Calculated properties

Calculations on HF* → F* + H* on Si-terminated NbSi2(10-12) with 16.3 F/nm² preadsorbed (surface cell area 1.53 nm²) with harmonic transition-state theory on r2SCAN+rVV10//rev-vdW-DF2 (remark: the same calculation in rev-vdW-DF2 missed its lab check on clean surfaces' barriers; the surface itself rearranges; the layer has a lower arrangement that the search missed; the barrier may be too high, as the path starts above the reactants' lowest state; the layer rearranges into a higher form than its reference, and a lower one may exist; may include a further rebuilding of the surface) yield a log10 of the forward rate constant in s⁻¹ at 200 °C of -0.6, a log10 of the forward rate constant in s⁻¹ at 300 °C of 1.5 and a log10 of the forward rate constant in s⁻¹ at 400 °C of 3.0.
Calculations on the reaction CHCHO* → HCO* + CH* on Ir(100) with harmonic transition-state theory on optB88-vdW//rev-vdW-DF2 (remark: the same calculation in rev-vdW-DF2 missed its lab check on barriers) yield a log10 of the forward rate constant in s⁻¹ at 200 °C of 3.0, a log10 of the forward rate constant in s⁻¹ at 300 °C of 4.8, a log10 of the forward rate constant in s⁻¹ at 400 °C of 6.1 and a base-10 logarithm of the per-site reverse rate constant in s⁻¹ at 300 °C and unit coverages of -0.5.
With harmonic transition-state theory on optB88-vdW//rev-vdW-DF2, we obtain for the reaction Cu(iPr-amd)* → Cu(CH3CH(CH2)NC(CH3)NCH(CH3)CH3)* + H* on Al-terminated θ-CuAl2(001) precovered with 1.1 iPr-amd per nm² (1.83 nm² cell, iPr-amd: N,N'-diisopropylacetamidinate) (remark: the same calculation in rev-vdW-DF2 missed its lab check on clean surfaces' barriers; may be too fast, as any rise to the separated fragments isn't counted) a log10 of the forward rate constant in s⁻¹ at 200 °C of -3.7, a log10 of the forward rate constant in s⁻¹ at 300 °C of -1.0, a log10 of the forward rate constant in s⁻¹ at 400 °C of 1.0 and a log10 of the probability of reaction per impinging gas molecule at 300 °C, provided the layer does not block it of 0.0.
Calculations on the elementary step RhCl(PF3)2* + * → RhCl(PF3)* + PF3* on Rh(100) with harmonic transition-state theory on rev-vdW-DF2 (remark: this method missed its lab check on barriers; a bond is so stretched that an adsorbate may be little more than its pieces; it probably has a faster way to split) yield a log10 of the forward rate constant in s⁻¹ at 200 °C of 11.5, a log10 of the forward rate constant in s⁻¹ at 300 °C of 11.6 and a log10 of the forward rate constant in s⁻¹ at 400 °C of 11.6.
With harmonic transition-state theory on r2SCAN+rVV10//rev-vdW-DF2, we obtain for the reaction C2H5* → C2H4* + H* on Al-terminated D023-ZrAl3(110) (remark: the same calculation in rev-vdW-DF2 missed its lab check on barriers) a log10 of the forward rate constant in s⁻¹ at 200 °C of 0.6, a log10 of the forward rate constant in s⁻¹ at 300 °C of 2.7, a log10 of the forward rate constant in s⁻¹ at 400 °C of 4.2 and a base-10 logarithm of the per-site reverse rate constant in s⁻¹ at 300 °C and unit coverages of 3.7.
Calculations on dmap dissociation from adsorbed AlH(dmap) on Al-terminated NiAl(100) (dmap: 1-dimethylamino-2-propoxide) with harmonic transition-state theory on r2SCAN+rVV10//rev-vdW-DF2 (remark: the same calculation in rev-vdW-DF2 missed its lab check on barriers) yield a log10 of the forward rate constant in s⁻¹ at 200 °C of -3.0, a log10 of the forward rate constant in s⁻¹ at 300 °C of -0.2, a log10 of the forward rate constant in s⁻¹ at 400 °C of 1.8 and a base-10 logarithm of the per-site reverse rate constant in s⁻¹ at 300 °C and unit coverages of -0.4.
With harmonic transition-state theory on r2SCAN+rVV10//rev-vdW-DF2, we obtain for *Al(CH3)3 + *RuCl2(CO)3 → *Al(CH3)3Cl + *RuCl(CO)3 on the mixed Al/Ru-terminated RuAl(110) surface (remark: the same calculation in rev-vdW-DF2 missed its lab check on barriers; the energy of spin polarization is rev-vdW-DF2's; only an estimate, as no saddle converged; the slab's lower magnetic state isn't used) a log10 of the forward rate constant in site⁻¹ s⁻¹ at 200 °C and unit coverages of -35.6, a log10 of the forward rate constant in site⁻¹ s⁻¹ at 300 °C and unit coverages of -27.0, a log10 of the forward rate constant in site⁻¹ s⁻¹ at 400 °C and unit coverages of -20.9 and a base-10 logarithm of the per-site reverse rate constant in s⁻¹ at 300 °C and unit coverages of -26.3.
Calculations on the reaction SiH4* + F* → SiH3* + HF* on Si-terminated PtSi(011) (axes b < a < c) precovered with 5.1 F per nm² (surface cell area 1.58 nm²) with harmonic transition-state theory on r2SCAN+rVV10//rev-vdW-DF2 (remark: the same calculation in rev-vdW-DF2 missed its lab check on clean surfaces' barriers; it may split as it lands; the surface itself rearranges; the barrier may be too high, as the path starts above the reactants' lowest state) yield a log10 of the forward rate constant in site⁻¹ s⁻¹ at 200 °C and unit coverages of -9.6, a log10 of the forward rate constant in site⁻¹ s⁻¹ at 300 °C and unit coverages of -5.8 and a log10 of the forward rate constant in site⁻¹ s⁻¹ at 400 °C and unit coverages of -3.2.
With harmonic transition-state theory on rev-vdW-DF2, we obtain for the reaction MoF5* + SiI3* → MoF4* + SiFI3* on Si-terminated hexagonal MoSi2(10-11) (remark: this method missed its lab check on barriers; the surface itself rearranges; an adsorbate has partly split; the path's real top is probably higher; only an estimate, as no saddle converged) a log10 of the forward rate constant in site⁻¹ s⁻¹ at 200 °C and unit coverages of -5.0, a log10 of the forward rate constant in site⁻¹ s⁻¹ at 300 °C and unit coverages of -1.7 and a log10 of the forward rate constant in site⁻¹ s⁻¹ at 400 °C and unit coverages of 0.7.
With harmonic transition-state theory on RPBE//rev-vdW-DF2, we obtain for AlH2I(ads) → AlHI(ads) + H(ads) on Al-terminated Ni2Al3(10-11) a log10 of the forward rate constant in s⁻¹ at 200 °C of 9.5, a log10 of the forward rate constant in s⁻¹ at 300 °C of 10.0, a log10 of the forward rate constant in s⁻¹ at 400 °C of 10.5, a base-10 logarithm of the per-site reverse rate constant in s⁻¹ at 300 °C and unit coverages of 8.6 and a log10 of the reaction probability per gas-surface collision at 300 °C of 0.0.
With harmonic transition-state theory on rev-vdW-DF2, we obtain for the elementary step CH3CH2OH* → CH2CH2OH* + H* on F-covered Ru(0001) with 11.8 preadsorbed F atoms per nm² (surface cell area 1.02 nm²) (remark: this method missed its lab check on clean surfaces' barriers; the barrier may be too high, as the path starts above the reactants' lowest state) a log10 of the forward rate constant in s⁻¹ at 200 °C of -4.9, a log10 of the forward rate constant in s⁻¹ at 300 °C of -2.0, a log10 of the forward rate constant in s⁻¹ at 400 °C of 0.0 and a base-10 logarithm of the per-site reverse rate constant in s⁻¹ at 300 °C and unit coverages of 11.1.
With harmonic transition-state theory on r2SCAN+rVV10//rev-vdW-DF2, we obtain for the elementary step *PH → *H + *P on Pt(111) (remark: the same calculation in rev-vdW-DF2 missed its lab check on barriers; the saddle is mainly another motion than the bond's breaking) a log10 of the forward rate constant in s⁻¹ at 200 °C of 7.0, a log10 of the forward rate constant in s⁻¹ at 300 °C of 8.2, a log10 of the forward rate constant in s⁻¹ at 400 °C of 8.9 and a base-10 logarithm of the per-site reverse rate constant in s⁻¹ at 300 °C and unit coverages of 3.7.
With harmonic transition-state theory on optB88-vdW//rev-vdW-DF2, we obtain for the reaction cyclo[CH(SiH2)CHCHCHCH]* → cyclo[CH(SiH)CHCHCHCH]* + H* on Si-terminated Mo5Si3(110) (remark: the same calculation in rev-vdW-DF2 missed its lab check on barriers) a log10 of the forward rate constant in s⁻¹ at 200 °C of 7.6, a log10 of the forward rate constant in s⁻¹ at 300 °C of 8.6, a log10 of the forward rate constant in s⁻¹ at 400 °C of 9.2 and a base-10 logarithm of the per-site reverse rate constant in s⁻¹ at 300 °C and unit coverages of 8.0.
Calculations on cyclo[C(CH3)(SiH)CHCHCHCH]* → cyclo[C(CH3)(Si)CHCHCHCH]* + H* on the Si-terminated HfSi(210) surface (b < c < a setting) with harmonic transition-state theory on r2SCAN+rVV10//rev-vdW-DF2 (remark: the same calculation in rev-vdW-DF2 missed its lab check on barriers) yield a log10 of the forward rate constant in s⁻¹ at 200 °C of 7.2, a log10 of the forward rate constant in s⁻¹ at 300 °C of 8.3, a log10 of the forward rate constant in s⁻¹ at 400 °C of 9.1 and a base-10 logarithm of the per-site reverse rate constant in s⁻¹ at 300 °C and unit coverages of 10.6.
Calculations on the elementary step MoCl4* → MoCl3* + Cl* on Al-covered Mo(321) with 5.4 preadsorbed Al atoms per nm² (surface cell area 1.11 nm²) with harmonic transition-state theory on rev-vdW-DF2 (remark: this method missed its lab check on clean surfaces' barriers; it may split as it lands; may be too fast, as any rise to the separated fragments isn't counted) yield a log10 of the forward rate constant in s⁻¹ at 200 °C of 12.2, a log10 of the forward rate constant in s⁻¹ at 300 °C of 12.4 and a log10 of the forward rate constant in s⁻¹ at 400 °C of 12.5.
With harmonic transition-state theory on optB88-vdW//rev-vdW-DF2, we obtain for the CNC(CH3)NC + O → CNC(CH2)NC + OH reaction with all species adsorbed on Ni(111) (remark: the same calculation in rev-vdW-DF2 missed its lab check on barriers) a log10 of the forward rate constant in site⁻¹ s⁻¹ at 200 °C and unit coverages of -1.2, a log10 of the forward rate constant in site⁻¹ s⁻¹ at 300 °C and unit coverages of 1.1, a log10 of the forward rate constant in site⁻¹ s⁻¹ at 400 °C and unit coverages of 2.8 and a base-10 logarithm of the per-site reverse rate constant in s⁻¹ at 300 °C and unit coverages of 8.1.
With harmonic transition-state theory on optB88-vdW//rev-vdW-DF2, we obtain for the reaction ScCp2Cl* + Si* → ScCp2* + SiCl* on Sc/Si-terminated ScSi(010) (axes c < a < b) (remark: the same calculation in rev-vdW-DF2 missed its lab check on barriers; no saddle, and the path may rise further) a log10 of the forward rate constant in site⁻¹ s⁻¹ at 200 °C and unit coverages of -14.2, a log10 of the forward rate constant in site⁻¹ s⁻¹ at 300 °C and unit coverages of -9.5 and a log10 of the forward rate constant in site⁻¹ s⁻¹ at 400 °C and unit coverages of -6.1.
Calculations on the reaction SiHCl3* → SiCl3* + H* on Si-terminated C54-TiSi2(111) precovered with 3.9 (Cp) per nm² (surface cell area 1.82 nm²) with harmonic transition-state theory on optB88-vdW//rev-vdW-DF2 (remark: the same calculation in rev-vdW-DF2 missed its lab check on clean surfaces' barriers; the layer has a lower arrangement that the search missed; DFT didn't follow the whole path; the saddle is mainly another motion than the bond's breaking; may be too fast, as any rise to the separated fragments isn't counted) yield a log10 of the forward rate constant in s⁻¹ at 200 °C of -5.6, a log10 of the forward rate constant in s⁻¹ at 300 °C of -2.6, a log10 of the forward rate constant in s⁻¹ at 400 °C of -0.4 and a log10 of the probability of reaction per impinging gas molecule at 300 °C, provided the layer does not block it of -14.2.
Calculations on *Al(CH3)3Cl + *TiCl3 → *Al(CH3)2Cl + *Ti(CH3)Cl3 on Al-terminated Al3Ti(110) with harmonic transition-state theory on optB88-vdW//rev-vdW-DF2 (remark: the same calculation in rev-vdW-DF2 missed its lab check on barriers; the path's real top is probably higher; only an estimate, as no saddle converged) yield a log10 of the forward rate constant in site⁻¹ s⁻¹ at 200 °C and unit coverages of 12.8, a log10 of the forward rate constant in site⁻¹ s⁻¹ at 300 °C and unit coverages of 12.7 and a log10 of the forward rate constant in site⁻¹ s⁻¹ at 400 °C and unit coverages of 12.6.
With harmonic transition-state theory on optB88-vdW//rev-vdW-DF2, we obtain for the reaction SiCl4* → SiCl3* + Cl* on Si-terminated tetragonal WSi2(112) precovered with 4.0 N(CH3)2 per nm² (1.24 nm² cell) (remark: the same calculation in rev-vdW-DF2 missed its lab check on clean surfaces' barriers; the barrier may be too low, as DFT didn't follow the whole path; may be too fast, as any rise to the separated fragments isn't counted) a log10 of the forward rate constant in s⁻¹ at 200 °C of 5.0, a log10 of the forward rate constant in s⁻¹ at 300 °C of 6.5, a log10 of the forward rate constant in s⁻¹ at 400 °C of 7.5 and a log10 of the probability of reaction per impinging gas molecule at 300 °C, provided the layer does not block it of -5.2.
Calculations on SiFN(CH3)2* dissociation to SiN(CH3)2* + F* on the Ti5Si3(0001) surface exposing both Si and Ti with harmonic transition-state theory on RPBE//rev-vdW-DF2 (remark: the program warned about an electronic state; the barrier may be too low, as DFT didn't follow the whole path) yield a log10 of the forward rate constant in s⁻¹ at 200 °C of 9.8, a log10 of the forward rate constant in s⁻¹ at 300 °C of 10.3, a log10 of the forward rate constant in s⁻¹ at 400 °C of 10.7 and a base-10 logarithm of the per-site reverse rate constant in s⁻¹ at 300 °C and unit coverages of 5.3.
Calculations on Hf(NH3)I* dissociation to Hf(NH3)* + I* on the HfN(100) surface exposing both Hf and N with harmonic transition-state theory on r2SCAN+rVV10//rev-vdW-DF2 (remark: the same calculation in rev-vdW-DF2 missed its lab check on barriers) yield a log10 of the forward rate constant in s⁻¹ at 200 °C of 7.9, a log10 of the forward rate constant in s⁻¹ at 300 °C of 8.9 and a log10 of the forward rate constant in s⁻¹ at 400 °C of 9.6.
Calculations on the reaction SiCl4* → SiCl3* + Cl* on Si-terminated IrSi(011) (axes b < a < c) precovered with 3.8 PF3 per nm² (surface cell area 1.57 nm²) with harmonic transition-state theory on rev-vdW-DF2 (remark: this method missed its lab check on clean surfaces' barriers; may be too fast, as any rise to the separated fragments isn't counted) yield a log10 of the forward rate constant in s⁻¹ at 200 °C of -3.5, a log10 of the forward rate constant in s⁻¹ at 300 °C of -0.8, a log10 of the forward rate constant in s⁻¹ at 400 °C of 1.1 and a log10 of the probability of reaction per impinging gas molecule at 300 °C, provided the layer does not block it of -13.4.
With harmonic transition-state theory on rev-vdW-DF2, we obtain for the reaction NiCp2* → Ni(Cp)* + (Cp)* on Ni/Si-terminated NiSi(010) (axes b < a < c) (remark: this method missed its lab check on barriers; the path may rise further; only an estimate, as no saddle converged) a log10 of the forward rate constant in s⁻¹ at 200 °C of 2.6, a log10 of the forward rate constant in s⁻¹ at 300 °C of 4.3, a log10 of the forward rate constant in s⁻¹ at 400 °C of 5.4, a base-10 logarithm of the per-site reverse rate constant in s⁻¹ at 300 °C and unit coverages of -17.0 and a log10 of the reaction probability per gas-surface collision at 300 °C of 0.0.